Boltzmann equation in PET-MAD, on a structure that the potential relaxed and DFT didn't run on In4CdSb4S [R3m], temperature: 300 finished: average phonon broadening relative to mode frequency at room temperature from the BTE with a machine-learning force field = 3.05 %, coherence fraction κC/κL at room temperature (MLIP, BTE) = 3.18 %, fraction of the scattering of heat-carrying phonons arising from four-phonon (4ph) processes at room temperature in a Boltzmann transport calculation with a machine learning interatomic potential (MLIP) = 24.2 %, MFP below which phonons contribute 50% of κ_lat at room temperature (ML potential, BTE) = 120.7 nm
Boltzmann equation in PET-MAD, on a structure that the potential relaxed and DFT didn't run on yttrium beryllium oxide Y2BeO4 [Pnma], temperature: 300 finished: average phonon broadening relative to mode frequency at room temperature from the BTE with a machine-learning force field = 11.22 %